Computed values

MnCr₂O₄ (space group F-43m, No. 216), +2% (001) biaxial strain, out-of-plane dimension fixed / PBEsol+U / maximum atom-resolved spin moment: 4.589 μB